{"formula": "oxidative attack of H2O2 on the Al–Sb bond of the Al(OH)2(H2O)–SbH2 cluster model of AlSb in water", "case": "3 further explicit waters, etchant at 1 mol/L, multistep oxidation", "xc": "r²SCAN-D4/SMD//B3LYP-D4", "remark": "this method missed its lab check; includes the metal's uptake of water; the metal may hold too few waters", "Gibbs energy of the product complex relative to the separated reactants (25 °C) [kJ/mol]": -438.1}
{"formula": "Si–O bond cleavage in SiF3-OSiF3 (a cluster model of SiO2) by HF together with H3O⁺ in aqueous solution", "case": "3 further explicit waters, etchant at 1 mol/L, its parts already together, associative path", "xc": "ωB97M-V/C-PCM//B3LYP-D4", "remark": "this method missed its lab check", "Gibbs energy of the product complex relative to the separated reactants (25 °C) [kJ/mol]": 56.9}
{"formula": "rupture of the silicon–carbon bond of the low-k organosilicate model compound SiF3-CH3 by HF in an aqueous medium", "case": "6 further explicit waters, etchant at 1 mol/L, associative path", "xc": "PBE0-D3(BJ)/SMD//B3LYP-D4", "remark": "this method missed its lab check", "Gibbs energy of the product complex relative to the separated reactants (25 °C) [kJ/mol]": -68.9}
{"formula": "cleavage of the Si–N bond of the silicon nitride cluster model Si(NH2)2F-NHSiH3 by HF in aqueous solution", "case": "1 further explicit water, etchant at 1 mol/L, associative path", "xc": "PBE0-D3(BJ)/SMD//B3LYP-D4", "remark": "this method missed its lab check", "Gibbs energy of the product complex relative to the separated reactants (25 °C) [kJ/mol]": -75.8}
{"formula": "splitting of GeH3-OH at its Ge-O bond by H3PO4 with water as the solvent", "case": "3 further explicit waters, etchant at 1 mol/L, associative path", "xc": "ωB97M-V/SMD//B3LYP-D4", "remark": "this method missed its lab check; a structure keeps a stray imaginary mode", "Gibbs energy of the product complex relative to the separated reactants (25 °C) [kJ/mol]": -2.7}
{"formula": "wet-etch step in which aqueous HF2⁻ breaks the B-N bond of the SiBN cluster model B(OH)2-NHSiH3", "case": "3 further explicit waters, etchant at 1 mol/L, associative path", "xc": "r²SCAN-D4/SMD//B3LYP-D4", "remark": "this method missed its lab check", "Gibbs energy of the product complex relative to the separated reactants (25 °C) [kJ/mol]": -0.8}
{"formula": "F⁻-mediated splitting of SiF3-SnH3 (SiGeSn model cluster) at its Si–Sn bond under aqueous conditions", "case": "3 further explicit waters, etchant at 1 mol/L, associative path", "xc": "LC-ωPBE-D3(BJ)/SMD//B3LYP-D4", "remark": "this method missed its lab check", "Gibbs energy of the product complex relative to the separated reactants (25 °C) [kJ/mol]": -102.5}
{"formula": "Si–N bond cleavage in the silicon nitride cluster model Si(NH2)3-NHSiH3 by HF with acetic acid in aqueous solution", "case": "3 further explicit waters, etchant at 1 mol/L, its parts already together, associative path", "xc": "r²SCAN-D4/SMD//B3LYP-D4", "remark": "this method missed its lab check", "Gibbs energy of the product complex relative to the separated reactants (25 °C) [kJ/mol]": -103.4}
{"formula": "aqueous oxidation of the Si-Si bond of Si(GeH3)(SiH3)(OH)-SiH3 (a cluster model of SiGe) by peracetic acid", "case": "3 further explicit waters, etchant at 1 mol/L, multistep oxidation", "xc": "ωB97M-V/C-PCM//B3LYP-D4", "remark": "this method missed its lab check", "Gibbs energy of the product complex relative to the separated reactants (25 °C) [kJ/mol]": -504.8}
{"formula": "V–O bond cleavage in VO(OH)2-OVO(OH)2 (a cluster model of V2O5) by HF together with H3O⁺ in aqueous solution", "case": "3 further explicit waters, etchant at 1 mol/L, its parts already together, a path on which the metal first binds the new group", "xc": "ωB97M-V/C-PCM//B3LYP-D4", "remark": "this method missed its lab check; includes the metal's uptake of water; the metal may hold too few waters; forms with a further bridge, which can be much lower, were left out", "Gibbs energy of the product complex relative to the separated reactants (25 °C) [kJ/mol]": 26.6}
{"formula": "the aqueous cleavage of the Si-N bond of Si(OH)3-NHSi(CH3)3 (a cluster model of SiCN) by OH⁻", "case": "3 further explicit waters, etchant at 1 mol/L, associative path", "xc": "r²SCAN-D4/SMD//B3LYP-D4", "remark": "this method missed its lab check", "Gibbs energy of the product complex relative to the separated reactants (25 °C) [kJ/mol]": -47.9}
{"formula": "reaction in water in which HF, acting with acetic acid, cleaves the Si–O bond of a Si(OH)2F-OSi(OH)3 cluster used to model SiO2", "case": "3 further explicit waters, etchant at 1 mol/L, its parts already together, associative path", "xc": "ωB97M-V/C-PCM//B3LYP-D4", "remark": "this method missed its lab check", "Gibbs energy of the product complex relative to the separated reactants (25 °C) [kJ/mol]": 6.1}
{"formula": "SiF3-OSi(OH)3 + NH2OH(aq) (Si–O cleavage, attack via the etchant's O, SiO2 cluster model)", "case": "3 further explicit waters, etchant at 1 mol/L, associative path", "xc": "ωB97M-V/C-PCM//B3LYP-D4", "remark": "this method missed its lab check", "Gibbs energy of the product complex relative to the separated reactants (25 °C) [kJ/mol]": -2.4}
{"formula": "reaction GeH2(OH)-GeH3 + OH⁻ (Ge-Ge cleavage, aqueous, Ge cluster model)", "case": "3 further explicit waters, etchant at 1 mol/L, associative path", "xc": "ωB97M-V/C-PCM//B3LYP-D4", "remark": "this method missed its lab check", "Gibbs energy of the product complex relative to the separated reactants (25 °C) [kJ/mol]": 17.3}
{"formula": "the aqueous oxidation of the Ge-Si bond of Ge(OSiH3)2(SiH3)-SiH3 (a cluster model of SiGe under its native oxide) by peracetic acid", "case": "3 further explicit waters, etchant at 1 mol/L, multistep oxidation", "xc": "r²SCAN-D4/SMD//B3LYP-D4", "remark": "this method missed its lab check", "Gibbs energy of the product complex relative to the separated reactants (25 °C) [kJ/mol]": -426.2}
{"formula": "the aqueous cleavage of the Si-N bond of Si(NH2)F2-NHSiH3 (a cluster model of silicon nitride) by OH⁻", "case": "3 further explicit waters, etchant at 1 mol/L, associative path", "xc": "PBE0-D3(BJ)/SMD//B3LYP-D4", "remark": "this method missed its lab check", "Gibbs energy of the product complex relative to the separated reactants (25 °C) [kJ/mol]": -54.8}